Formula, Case, Theory, Remark, Activation barrier (from the adsorbed state) [eV], Transition-state energy (relative to the separated reactants) [eV]
"(0001)-oriented SiO2 in the α-quartz phase with an uncovered, siloxane-bridged surface", "reaction N2H4 → NHNH2* + H* (dissociative adsorption), A_cell = 1.44 nm²", r²SCAN+rVV10, this method missed its lab check on barriers; another bond may react more easily; may be largely strain; the saddle covers only part of the step; the saddle may be that of another motion, 2.56, 2.16